Computed values

When orthorhombic stannous fluoride is calculated with r2SCAN, the density ρ is 4.75 g/cm³, the decomposition energy (negative if stable) is 8 meV/atom and the E_coh is 4.07 eV/atom. Experimentally, SnF2 (C2/c) has a cohesive energy of 3.81 eV per atom (heats of formation). Experimentally, SnF2 (monoclinic, C2/c) has a density of 4.8749 g/cm³ (single crystal, 293 K, buoyancy).

We ran r2SCAN+U+rVV10 on orthorhombic CuTcO4 (Pna2_1) and found that its density ρ is 4.15 g/cm³ and its decomposition energy (negative if stable) is 55 meV/atom.

When tetragonal CaFe2Si2 (I4/mmm) is calculated with r2SCAN, the density ρ is 4.37 g/cm³, the decomposition energy (negative if stable) is 33 meV/atom, the E_coh is 4.50 eV/atom and the DOS at EF is 0.37 per eV per atom.

When tetragonal Ti3NbC4 (I4/mmm) is calculated with r2SCAN, the density ρ is 5.64 g/cm³, the decomposition energy (negative if stable) is -1 meV/atom and the DOS at EF is 0.23 per eV per atom.

When tetragonal InAs (indium arsenide) (P4_2/mnm) is calculated with r2SCAN, the density ρ is 5.24 g/cm³, the decomposition energy (negative if stable) is 70 meV/atom and the E_coh is 2.95 eV/atom. As measured, InAs (phase not stated) has a density of 5.67 g/cm³ (single crystal, 4 K). As measured, InAs (zincblende, F-43m) has a cohesive energy of 600 kJ/mol, or 3.11 eV per atom (298 K, atomization enthalpy from thermochemical data).

When tetragonal Ta3Si2 (I-42m) is calculated with r2SCAN, the density ρ is 12.26 g/cm³, the decomposition energy (negative if stable) is 167 meV/atom, the E_coh is 7.08 eV/atom and the DOS at EF is 0.52 per eV per atom.

We ran r2SCAN+rVV10 on hexagonal AlSb3 (P6_3mc) and found that its density ρ is 4.15 g/cm³, its decomposition energy (negative if stable) is 184 meV/atom and its E_coh is 2.97 eV/atom.

When triclinic Ge4SeS3 (P-1) is calculated with r2SCAN+rVV10, the density ρ is 4.44 g/cm³, the decomposition energy (negative if stable) is 27 meV/atom and the E_coh is 3.78 eV/atom.

We ran r2SCAN on B19 WIr (Pmma) and found that its density ρ is 21.02 g/cm³, its decomposition energy (negative if stable) is -26 meV/atom, its E_coh is 7.84 eV/atom and its DOS at EF is 0.59 per eV per atom.

When monoclinic Na3Ba2Th3F18 (Cm) is calculated with r2SCAN+rVV10, the density ρ is 5.80 g/cm³, the decomposition energy (negative if stable) is 34 meV/atom and the E_coh is 5.67 eV/atom.

We ran r2SCAN on hexagonal Pb2Sc12N8S3 (P-6m2) and found that its density ρ is 5.31 g/cm³, its decomposition energy (negative if stable) is 43 meV/atom, its E_coh is 5.95 eV/atom and its DOS at EF is 0.21 per eV per atom.

When cubic La3NdSi4O5N6 (P2_13) is calculated with r2SCAN, the density ρ is 5.14 g/cm³.